Q: What does r²SCAN+rVV10 give for P-3m1 AgScSe2(0001) on P3121 BaZnO2(10-10)?
A: The work of separation is 1.28 J/m², the shortest distance across is 2.23 Å and the interface dipole is -0.283 eV.

Q: What does r²SCAN+rVV10 give for Fm-3m LuS(100) on Pmn21 AgCu2PS4(010) (remark: this method failed a lab check: work of separation)?
A: The work of separation is 1.73 J/m².

Task: estimate the r²SCAN result for the aluminum antimonide (110)–gold interface.
Answer: interface energy -0.0995 J/m²

Task: estimate the r²SCAN+rVV10 result for tantalum oxynitride (100) covered by zinc thioaluminate (100).
Answer: work of separation 1.49 J/m², shortest distance across 1.74 Å and interface dipole 0.598 eV

Task: estimate the r²SCAN+rVV10 result for silicon(100) covered by BaMg₂As₂(0001), coincidence cell 3.
Answer: work of separation 1.25 J/m², shortest distance across 2.43 Å and interface dipole -1.52 eV

Task: estimate the r²SCAN+rVV10 result for barium zincate (0001) covered by palladium ditelluride (0001), coincidence cell 2 (remark: this method failed a lab check: work of separation).
Answer: work of separation 0.799 J/m²

Task: estimate the r²SCAN with HSE06 band edges result for Pd on AlP(001) (remark: this method failed a lab check: a barrier's change between two contacts on one III–V crystal; this method failed a lab check: a barrier's change between two nitrides or other such compounds on Si or Ge).
Answer: electron barrier 0.867 eV and hole barrier 1.39 eV

Q: What does HSE06+SOC give for the ZnCdSe (37.5% Zn)/Zn₀.₅₆₂₅Cd₀.₄₃₇₅Se₀.₈₇₅Te₀.₁₂₅ heterojunction, strained to InP (001)?
A: The electron barrier from the first layer into the second is 0.189 eV, the hole barrier from the first layer into the second is -0.207 eV, the calculated first layer's gap is 1.62 eV and the calculated second layer's gap is 1.60 eV.